compound  system  method  remark  result
(Mg, Mo)-codoped w-GaN with Mg on 25% and Mo on 8.33% of cation sites  σ = 0, single SQS configuration, Ga$_{32}$Mg$_{12}$Mo$_4$N$_{48}$  r²SCAN+rVV10  -  mean net Bader charge of Ga 1.64 e; mean net Bader charge of Mo 2.24 e; mean net Bader charge of Mg 1.70 e; mean net Bader charge of N -1.71 e
w-GaN with 33.3% Sc on the cation sublattice, ordered as complete columns parallel to c  relaxed lattice, Ga$_{32}$Sc$_{16}$N$_{48}$ simulation cell  r²SCAN+rVV10  -  mean net Bader charge of Ga 1.64 e; mean net Bader charge of Sc 1.90 e; mean net Bader charge of N -1.73 e
(Zn, Zr)-codoped w-GaN with Zn on 12.5% and Zr on 12.5% of cation sites  σ = 0, single SQS configuration, Ga$_{36}$Zn$_6$Zr$_6$N$_{48}$  r²SCAN+rVV10  -  mean net Bader charge of Ga 1.65 e; mean net Bader charge of Zr 2.30 e; mean net Bader charge of Zn 1.11 e; mean net Bader charge of N -1.67 e
B-substituted wurtzite GaN (20.8% cation-site substitution)  σ = 0, single SQS configuration, Ga$_{38}$B$_{10}$N$_{48}$  r²SCAN+rVV10  -  mean net Bader charge of Ga 1.66 e; mean net Bader charge of B 2.23 e; mean net Bader charge of N -1.78 e
Yb-substituted wurtzite GaN (8.33% cation-site substitution)  σ = 0, single SQS configuration, Ga$_{44}$Yb$_4$N$_{48}$  r²SCAN+rVV10  -  mean net Bader charge of Ga 1.66 e; mean net Bader charge of Yb 1.94 e; mean net Bader charge of N -1.68 e
(Zn, Ti)-codoped w-GaN with Zn on 12.5% and Ti on 12.5% of cation sites  σ = 0, single SQS configuration, Ga$_{36}$Zn$_6$Ti$_6$N$_{48}$  r²SCAN+rVV10  -  mean net Bader charge of Ga 1.66 e; mean net Bader charge of Ti 2.04 e; mean net Bader charge of Zn 1.12 e; mean net Bader charge of N -1.64 e
Ca+Si co-substituted rocksalt GaN (cation-site fractions: 4.17% Ca, 4.17% Si)  σ = 0, single SQS configuration, Ga$_{44}$Ca$_2$Si$_2$N$_{48}$  r²SCAN+rVV10  -  mean net Bader charge of Ga 1.75 e; mean net Bader charge of Si 3.09 e; mean net Bader charge of Ca 1.42 e; mean net Bader charge of N -1.79 e
(Ca, Ti)-codoped w-GaN with Ca on 8.33% and Ti on 8.33% of cation sites  (0001) film, equibiaxial strain +2%, one SQS realization, cell contents Ga$_{40}$Ca$_4$Ti$_4$N$_{48}$  r²SCAN+rVV10  -  mean net Bader charge of Ga 1.64 e; mean net Bader charge of Ca 1.46 e; mean net Bader charge of Ti 2.05 e; mean net Bader charge of N -1.66 e
monoclinic (P21/c) ZrO2 with Ga on 12.5% of the cation sites and compensating vacancies on 3.12% of the O sites  clamped to the polar phase's (001) plane at 0% biaxial strain, in its own lowest orientation, one quasi-random Zr28Ga4O62 cell  r²SCAN+rVV10  -  mean net Bader charge of Ga 2.01 e; mean net Bader charge of Zr 2.67 e; mean net Bader charge of O -1.34 e
Y-substituted GaN in the rocksalt structure (Y cation-site fraction 4.17%)  σ = 0, single SQS configuration, Ga$_{46}$Y$_2$N$_{48}$  r²SCAN+rVV10  -  mean net Bader charge of Ga 1.74 e; mean net Bader charge of Y 2.03 e; mean net Bader charge of N -1.76 e
Y-substituted wurtzite GaN (33.3% cation-site substitution)  (0001) film, equibiaxial strain -1%, one SQS realization, cell contents Ga$_{32}$Y$_{16}$N$_{48}$  r²SCAN+rVV10  -  mean net Bader charge of Ga 1.62 e; mean net Bader charge of Y 1.97 e; mean net Bader charge of N -1.74 e
Gd-substituted GaN in the rocksalt structure (Gd cation-site fraction 4.17%)  σ = 0, single SQS configuration, Ga$_{46}$Gd$_2$N$_{48}$  r²SCAN+rVV10  -  mean net Bader charge of Ga 1.74 e; mean net Bader charge of Gd 1.95 e; mean net Bader charge of N -1.75 e
rock salt GaN with Mg on 8.33% of the cation sites and Hf on 8.33% of the cation sites  stress-free, one quasi-random Ga40Mg4Hf4N48 cell  r²SCAN+rVV10  -  mean net Bader charge of Ga 1.74 e; mean net Bader charge of Hf 2.44 e; mean net Bader charge of Mg 1.72 e; mean net Bader charge of N -1.80 e
GaN in the flat-layer P6_3/mmc-type hexagonal structure (planarity imposed), 16.7% of cation sites occupied by Gd  film constrained in plane to the (0001) net of the wurtzite phase, equibiaxial strain 0%, alloy modeled by one Ga$_{40}$Gd$_8$N$_{48}$ SQS  r²SCAN+rVV10  -  mean net Bader charge of Ga 1.65 e; mean net Bader charge of Gd 1.91 e; mean net Bader charge of N -1.70 e
(Mg, Ti)-codoped w-GaN with Mg on 4.17% and Ti on 4.17% of cation sites  σ = 0, single SQS configuration, Ga$_{44}$Mg$_2$Ti$_2$N$_{48}$  r²SCAN+rVV10  -  mean net Bader charge of Ga 1.66 e; mean net Bader charge of Mg 1.70 e; mean net Bader charge of Ti 2.05 e; mean net Bader charge of N -1.68 e
GaN in the flat-layer P6_3/mmc-type hexagonal structure (planarity imposed), 8.33% of cation sites occupied by Y  film constrained in plane to the (0001) net of the wurtzite phase, equibiaxial strain -2%, alloy modeled by one Ga$_{44}$Y$_4$N$_{48}$ SQS  r²SCAN+rVV10  -  mean net Bader charge of Ga 1.65 e; mean net Bader charge of Y 2.03 e; mean net Bader charge of N -1.68 e
Zn+Si co-substituted rocksalt GaN (cation-site fractions: 12.5% Zn, 12.5% Si)  σ = 0, single SQS configuration, Ga$_{36}$Zn$_6$Si$_6$N$_{48}$  r²SCAN+rVV10  -  mean net Bader charge of Ga 1.75 e; mean net Bader charge of Si 3.10 e; mean net Bader charge of Zn 1.22 e; mean net Bader charge of N -1.86 e
zb-GaN:Sr,Zr with Sr on 16.7% and Zr on 16.7% of cation sites  σ = 0, single SQS configuration, Ga$_{32}$Sr$_8$Zr$_8$N$_{48}$  r²SCAN+rVV10  -  mean net Bader charge of Ga 1.60 e; mean net Bader charge of Zr 2.26 e; mean net Bader charge of Sr 1.45 e; mean net Bader charge of N -1.68 e
In-substituted GaN in the rocksalt structure (In cation-site fraction 16.7%)  σ = 0, single SQS configuration, Ga$_{40}$In$_8$N$_{48}$  r²SCAN+rVV10  -  mean net Bader charge of Ga 1.73 e; mean net Bader charge of In 1.74 e; mean net Bader charge of N -1.74 e
antipolar orthorhombic (Pbca) Hf0.5Zr0.5O2 with Ga on 6.25% of the cation sites and compensating vacancies on 1.56% of the O sites  clamped to the polar phase's (001) plane at -1% biaxial strain, in its own lowest orientation, one quasi-random Hf15Zr15Ga2O63 cell  r²SCAN+rVV10  -  mean net Bader charge of Ga 2.01 e; mean net Bader charge of Hf 2.73 e; mean net Bader charge of Zr 2.68 e; mean net Bader charge of O -1.35 e
Li+Nb co-substituted rocksalt GaN (cation-site fractions: 8.33% Li, 8.33% Nb)  σ = 0, single SQS configuration, Ga$_{40}$Li$_4$Nb$_4$N$_{48}$  r²SCAN+rVV10  -  mean net Bader charge of Ga 1.75 e; mean net Bader charge of Nb 2.47 e; mean net Bader charge of Li 0.89 e; mean net Bader charge of N -1.73 e
Zn+Nb co-substituted rocksalt GaN (cation-site fractions: 8.33% Zn, 4.17% Nb)  σ = 0, single SQS configuration, Ga$_{42}$Zn$_4$Nb$_2$N$_{48}$  r²SCAN+rVV10  -  mean net Bader charge of Ga 1.75 e; mean net Bader charge of Nb 2.50 e; mean net Bader charge of Zn 1.22 e; mean net Bader charge of N -1.74 e
B-substituted wurtzite GaN (16.7% cation-site substitution)  (0001) film, equibiaxial strain -1%, one SQS realization, cell contents Ga$_{40}$B$_8$N$_{48}$  r²SCAN+rVV10  -  mean net Bader charge of Ga 1.66 e; mean net Bader charge of B 2.23 e; mean net Bader charge of N -1.76 e
wurtzite GaN with Yb on 25% of the cation sites  stress-free, one quasi-random Ga36Yb12N48 cell  r²SCAN+rVV10  -  mean net Bader charge of Ga 1.64 e; mean net Bader charge of Yb 1.93 e; mean net Bader charge of N -1.71 e
(Ca, Zr)-codoped w-GaN with Ca on 12.5% and Zr on 12.5% of cation sites  σ = 0, single SQS configuration, Ga$_{36}$Ca$_6$Zr$_6$N$_{48}$  r²SCAN+rVV10  -  mean net Bader charge of Ga 1.64 e; mean net Bader charge of Zr 2.29 e; mean net Bader charge of Ca 1.45 e; mean net Bader charge of N -1.69 e
layered hexagonal (held flat) GaN with Sc on 50% of the cation sites  clamped to the wurtzite phase's (0001) plane at +2% biaxial strain, one quasi-random Ga24Sc24N48 cell  r²SCAN+rVV10  -  mean net Bader charge of Ga 1.67 e; mean net Bader charge of Sc 1.88 e; mean net Bader charge of N -1.77 e
Ga-doped tetragonal (P42/nmc) Hf$_{0.5}$Zr$_{0.5}$O$_2$ with Ga on 18.8% of cation sites and compensating vacancies on 4.69% of O sites  σ = 0, single SQS configuration, Hf$_{13}$Zr$_{13}$Ga$_6$O$_{61}$  r²SCAN+rVV10  the tetragonal cell is distorted, and is tetragonal only on average  mean net Bader charge of Ga 2.00 e; mean net Bader charge of Hf 2.73 e; mean net Bader charge of Zr 2.68 e; mean net Bader charge of O -1.35 e
rock salt GaN with Mg on 4.17% of the cation sites and Zr on 4.17% of the cation sites  stress-free, one quasi-random Ga44Mg2Zr2N48 cell  r²SCAN+rVV10  -  mean net Bader charge of Ga 1.75 e; mean net Bader charge of Zr 2.41 e; mean net Bader charge of Mg 1.72 e; mean net Bader charge of N -1.78 e
polar Pca2₁ phase of ZrO$_2$ with 6.25 cat.% Ga and 6.25 cat.% Ta  σ = 0, single SQS configuration, Zr$_{28}$Ga$_2$Ta$_2$O$_{64}$  r²SCAN+rVV10  -  mean net Bader charge of Ga 2.01 e; mean net Bader charge of Zr 2.69 e; mean net Bader charge of Ta 3.04 e; mean net Bader charge of O -1.33 e
gallium and tantalum co-doped tetragonal-phase ZrO$_2$ (P42/nmc), at 3.12% and 3.12% of cation sites, respectively  σ = 0, single SQS configuration, Zr$_{30}$GaTaO$_{64}$  r²SCAN+rVV10  -  mean net Bader charge of Ga 1.99 e; mean net Bader charge of Zr 2.70 e; mean net Bader charge of Ta 3.02 e; mean net Bader charge of O -1.34 e
Zn-Nb co-doped h-BN-like GaN (33.3% Zn, 16.7% Nb of cation sites), constrained to be planar  σ = 0, single SQS configuration, Ga$_{24}$Zn$_{16}$Nb$_8$N$_{48}$  r²SCAN+rVV10  -  mean net Bader charge of Ga 1.69 e; mean net Bader charge of Nb 2.39 e; mean net Bader charge of Zn 1.13 e; mean net Bader charge of N -1.62 e
zinc blende GaN with Hf on 18.8% of the cation sites and compensating vacancies on 6.25% of the cation sites  stress-free, one quasi-random Ga36Hf9N48 cell  r²SCAN+rVV10  -  mean net Bader charge of Ga 1.64 e; mean net Bader charge of Hf 2.33 e; mean net Bader charge of N -1.67 e